| Crystal | Symmetry | System | Theory | Remark | Result |
|---|---|---|---|---|---|
| wurtzite GaN | P63mc | Be on Ga's site next to Be on Ga's site, charge -1, spin 1/2, about Cs symmetry, nucleus: Ga with 4 N at 1.93 to 1.98 Å, 2.88 Å from the atom with the most spin | HSE | the isotropic part lacks core polarization | smallest-magnitude principal value of the ⁶⁹Ga hyperfine tensor -7.25 MHz; ⁶⁹Ga A-tensor eigenvalue of intermediate magnitude -7.97 MHz; largest-magnitude principal value of the ⁶⁹Ga hyperfine tensor -8.12 MHz |
| near-interface V_Al in a pseudomorphic Al0.25Ga0.75N/GaN(0001) heterostructure | - | 1.0 Å into the Al0.25Ga0.75N from interface 2, the N face, (000-1), of GaN against Al0.25Ga0.75N, at a site bonded to 4 N | r²SCAN | one site in one model; the same calculation in HSE06 missed its lab check | effective correlation energy U_eff at charge state -1 0.36 eV; effective correlation energy U_eff at charge state -2 0.40 eV |
| additional O atom in a-Ni60Nb40 | - | mean over cells, without zero-point energy | RPBE on rescaled r2SCAN geometries | not checked against measurements; an unconverged hop may be higher; a most stable site has a host atom moved to another place, and a lower one may have been missed; for H in metallic glasses such barriers are mostly above the measured ones; a learned potential made the glass | activation energy of the diffusion coefficient 1.57 eV |
| Ir1 Si1 | Pnma, #62 | Fe hopping between interstitial positions, axes b < a < c | r²SCAN | - | QTAIM (Bader) net atomic charge of Fe at the saddle point 0.45 e; Fe magnetic moment at the saddle point 2.90 μ_B; relaxation volume at the saddle point 14.5 Å3; minimum Fe-Si distance at the transition state 2.22 angstrom; minimum Fe-Ir distance at the transition state 2.42 angstrom |
| o-HfO2 | Pca2_1, #29 | (O_i–O_i) defect complex, charge +1, spin 1/2, about C1 symmetry, nucleus: O with 1 O at 1.32 Å and 2 Hf at 2.15 to 2.18 Å, part of the defect and with the most spin | PBEsol on HSE06 geometries | this charge is never the stable one; the electron may be partly the host's own | isotropic part of the ¹⁷O hyperfine tensor -19.9 MHz; electron–nuclear dipolar coupling constant T for ¹⁷O (A∥ = A_iso + 2T) -71.3 MHz; Voronoi atomic spin population ρ 0.401 electrons |
| TS of the protolysis Ti(CH3)Cl3(g) + HN(CH3)2(g) → Ti(N(CH3)2)Cl3(g) + CH4(g) | - | singlet path | ωB97X-D3(BJ) | - | unsigned imaginary frequency νi 1605 cm-1; length of the extra titanium-hydrogen bond connecting the two reaction partners 1.92 angstrom; Mayer bond order of the additional Ti–H bond between the two reactants 0.22; q_Hirshfeld (first reactant fragment) -0.16 e |
| lone Ga ad-atom on Mo(110) | - | - | r2SCAN+rVV10 | this method missed its lab check on barriers | lowest hopping diffusion barrier 0.472 eV |
| Se1 Zn1 | - | point defect Ag_i | HSE06 + a hydrogenic model with r2SCAN's band mass | a lower state may be missing; less sure for a partly filled d or f shell; the host's gap may be too narrow; this method missed its lab check | (+1/0) defect level above the top of the valence band 2.40 eV; (+1/0) defect level below the bottom of the conduction band 0.02 eV |
| amorphous indium gallium zinc oxide with an atomic ratio of In:Ga:Zn = 1:4:1 | - | Ga atom (bonded to 6 O; 3.34 Å from the defect) at interstitial H (charge -1; as H on metal; nearest metals Ga at 1.6 Å, Ga at 2.1 Å, In at 3.1 Å, Ga at 3.3 Å and Ga at 3.4 Å) | r²SCAN | not checked against measurements; a learned potential made the glass; usually not the lowest form at this charge; includes a lasting rearrangement of the glass; without the cell's charged background, about 0.2 eV higher per unit of positive charge; with the core hole its sign may differ | initial-state Ga 1s core-level shift (CLS) from the mean Ga binding energy in the defect-free film -0.53 eV; Ga 1s binding energy shift in the initial-state approximation, relative to the same atom without the defect 0.01 eV |
| amorphous InGaO_x (In/Ga = 1/2) | - | O atom (neighbours Ga at 1.86 Å (which has 5 O), Ga at 1.90 Å (5 O), In at 2.09 Å (5 O)), defect-free, quenched sample 8 | r²SCAN | not checked against measurements; a learned potential made the glass | initial-state O 1s core-level shift (CLS) from the mean O binding energy in the defect-free film -0.46 eV |
| 4H-SiC | - | (P_Si–As_Si) defect complex, in its lowest form at each charge | r²SCAN | the pair may not be bound; its two charges lie on unlike sites or axes; not checked against measurements | (+2/0) defect level above the top of the valence band 2.34 eV; pressure coefficient of ε(+2/0) − EV 18 meV/GPa; linear pressure coefficient of E_CBM − ε(+2/0) -16 meV/GPa |
| H-terminated Si(110) (one H per surface Si) after addition of 2.4 HF per nm² | - | recoil ejection of SiF3 from the surface, kick along the outward normal to the group SiF3 as a whole, which has 1 Si-Si bond to the surface and whose Si lies 0.95 Å below the highest atom, 1.25 nm² cell at 0 K | r2SCAN+rVV10 on r2SCAN geometries | the same calculation in r2SCAN missed its lab check on differences between elements' cohesive energies | unrelaxed removal energy of neutral SiF3 (all atoms fixed) 3.28 eV |
| interstitial H near the GeO2/Ge(111) interface | - | 6.2 Å into the Ge from interface 1, bonded to 2 Ge at charge +1, bonded to 1 Ge at charge -1 | HSE | one site in one model | net magnetic moment (spin only) in charge state -1 0.00 μ_B; H–Ge bond length, the shortest bond of the H atom, in charge state -1 1.648 angstrom; intrinsic atomic orbital charge, H atom, q = -1 -0.17 e |
| amorphous In-Ga-Zn oxide (In:Ga:Zn = 3:2:1) | - | O atom (bonded to 1 In, 1 Ga and 1 Zn; 3.57 Å from the defect) at interstitial H (charge +1; as a hydroxyl; nearest metals In at 2.5 Å, Zn at 2.5 Å, Zn at 2.8 Å, In at 2.9 Å and In at 3.0 Å) | LAK on r2SCAN geometries | such values missed their lab check; a learned potential made the glass | NQCC C_Q for ¹⁷O 5.47 MHz |
| amorphous InZnO_x (In/Zn = 1/2) | - | O atom (of those within 4 Å) whose 1s level changes most at an O vacancy (charge 0) | LAK ΔSCF on r2SCAN geometries | not checked against measurements; a learned potential made the glass; some sites may ionize in a larger cell; some sites aren't minima in HSE06; some sites include a lasting rearrangement of the glass | O 1s core-level binding energy shift relative to the O average in the defect-free film, averaged over the 9 sites bonded to 1 In and 3 Zn -0.06 eV |
| normal C–C bond with one extra N close to the SiO2/4H-SiC interface on the polar faces (model 4) | - | 1.1 Å into the 4H-SiC from interface 1, the Si face, (0001), of 4H-SiC against SiO2 | HSE | one site in one model; one charge is only metastable; the passivant doesn't stay bonded at the defect; the defect moves or rebonds away from this site; includes a wider rearrangement of the stack; this method missed its lab check | thermodynamic charge-state transition energy (+2/+1) measured from the valence band top of 4H-SiC -0.32 eV |